Nb₃As₂ in P4/m, no. 83 | r2SCAN meta-GGA | bare Drude plasma energy: 2.78 eV | lowest unscreened intraband plasma energy over electric-field directions: 2.48 eV | lowest plasmon excitation energy: 20.71 eV | −ε1/ε2 at 633 nm: 0.00 | total solar absorptance of an opaque surface: 42 % | luminous transmittance of a 10 nm thick film: 23 %
Ta4Mo in I4/m | r2SCAN meta-GGA | bare Drude plasma energy: 6.12 eV | lowest unscreened intraband plasma energy over electric-field directions: 5.47 eV | lowest plasmon excitation energy: 9.72 eV | −ε1/ε2 at 633 nm: 0.02 | total solar absorptance of an opaque surface: 36 % | luminous transmittance of a 10 nm thick film: 25 %
PdBiAs₂ in C2/m, no. 12 | r2SCAN meta-GGA | bare Drude plasma energy: 6.01 eV | lowest unscreened intraband plasma energy over electric-field directions: 4.95 eV | lowest plasmon excitation energy: 17.15 eV | −ε1/ε2 at 633 nm: 0.14 | total solar absorptance of an opaque surface: 37 % | luminous transmittance of a 10 nm thick film: 21 %
Zr4Sn in Imma | r2SCAN meta-GGA | bare Drude plasma energy: 2.09 eV | lowest unscreened intraband plasma energy over electric-field directions: 1.59 eV | lowest plasmon excitation energy: 16.47 eV | −ε1/ε2 at 633 nm: 0.02 | total solar absorptance of an opaque surface: 41 % | luminous transmittance of a 10 nm thick film: 24 %
UAuSi in P6̄m2, no. 187 | r2SCAN meta-GGA | bare Drude plasma energy: 2.33 eV | total solar absorptance of an opaque surface: 50 % | luminous transmittance of a 10 nm thick film: 28 % | mean imaginary part of the interband dielectric function from 800 to 2500 nm: 25
CaPd₄Ag in F4̄3m, no. 216 | r2SCAN meta-GGA | bare Drude plasma energy: 4.68 eV | lowest plasmon excitation energy: 8.38 eV | −ε1/ε2 at 633 nm: 0.52 | total solar absorptance of an opaque surface: 34 % | luminous transmittance of a 10 nm thick film: 31 % | mean imaginary part of the interband dielectric function from 800 to 2500 nm: 43
BaCa₂Ag₆ in P6/mmm, no. 191 | r2SCAN meta-GGA | bare Drude plasma energy: 4.63 eV | lowest unscreened intraband plasma energy over electric-field directions: 4.02 eV | lowest plasmon excitation energy: 8.29 eV | −ε1/ε2 at 633 nm: 0.94 | total solar absorptance of an opaque surface: 34 % | luminous transmittance of a 10 nm thick film: 42 %
Mg4Ag5 in Immm | r2SCAN meta-GGA | bare Drude plasma energy: 7.35 eV | lowest unscreened intraband plasma energy over electric-field directions: 7.24 eV | lowest plasmon excitation energy: 7.86 eV | −ε1/ε2 at 633 nm: 1.3 | total solar absorptance of an opaque surface: 19 % | luminous transmittance of a 10 nm thick film: 31 %
Y₂Sc₃ in I4/mmm, no. 139 | r2SCAN meta-GGA | bare Drude plasma energy: 2.05 eV | lowest unscreened intraband plasma energy over electric-field directions: 1.48 eV | lowest plasmon excitation energy: 12.35 eV | −ε1/ε2 at 633 nm: 0.33 | total solar absorptance of an opaque surface: 45 % | luminous transmittance of a 10 nm thick film: 36 %
NbNiRhCu in I4̄m2, no. 119 | r2SCAN meta-GGA | bare Drude plasma energy: 4.68 eV | lowest unscreened intraband plasma energy over electric-field directions: 4.27 eV | lowest plasmon excitation energy: 12.91 eV | total solar absorptance of an opaque surface: 42 % | luminous transmittance of a 10 nm thick film: 14 % | hyperbolic window width: 0.00 eV
Ta₂MnCo₉ in P4/mmm, no. 123 | r2SCAN meta-GGA | bare Drude plasma energy: 3.27 eV | lowest unscreened intraband plasma energy over electric-field directions: 2.79 eV | lowest plasmon excitation energy: 16.46 eV | total solar absorptance of an opaque surface: 39 % | luminous transmittance of a 10 nm thick film: 14 % | hyperbolic window width: 0.00 eV
MgZrRuPt in F4̄3m, no. 216 | r2SCAN meta-GGA | bare Drude plasma energy: 2.64 eV | lowest plasmon excitation energy: 13.26 eV | total solar absorptance of an opaque surface: 42 % | luminous transmittance of a 10 nm thick film: 28 % | mean imaginary part of the interband dielectric function from 800 to 2500 nm: 56
Sr₃Pd₂Ag₉ in Immm, no. 71 | r2SCAN meta-GGA | bare Drude plasma energy: 4.65 eV | lowest unscreened intraband plasma energy over electric-field directions: 4.43 eV | lowest plasmon excitation energy: 7.36 eV | −ε1/ε2 at 633 nm: 0.94 | total solar absorptance of an opaque surface: 33 % | luminous transmittance of a 10 nm thick film: 46 %
Hf₄SiN₃ in P6₃/mmc, no. 194 | r2SCAN meta-GGA | bare Drude plasma energy: 4.78 eV | lowest unscreened intraband plasma energy over electric-field directions: 4.57 eV | lowest plasmon excitation energy: 18.74 eV | −ε1/ε2 at 633 nm: 0.44 | total solar absorptance of an opaque surface: 32 % | luminous transmittance of a 10 nm thick film: 20 %
YRhSi in P21/c | r2SCAN meta-GGA | bare Drude plasma energy: 2.22 eV | lowest unscreened intraband plasma energy over electric-field directions: 1.97 eV | lowest plasmon excitation energy: 15.79 eV | total solar absorptance of an opaque surface: 49 % | luminous transmittance of a 10 nm thick film: 27 % | hyperbolic window width: 0.00 eV
Nb₆RhPt₅ in Immm, no. 71 | r2SCAN meta-GGA | bare Drude plasma energy: 6.31 eV | lowest unscreened intraband plasma energy over electric-field directions: 6.14 eV | lowest plasmon excitation energy: 13.40 eV | −ε1/ε2 at 633 nm: 0.21 | total solar absorptance of an opaque surface: 36 % | luminous transmittance of a 10 nm thick film: 14 %